[Tersoff (force field)] wurtzite silicon carbide, initial structure: wurtzite: energy relative to the P63mc (form 1) structure = 0.00 meV/atom
[GGA-PBE] sphalerite (zinc sulphide): energy relative to the P63mc (form 1) structure = -0.77 meV/atom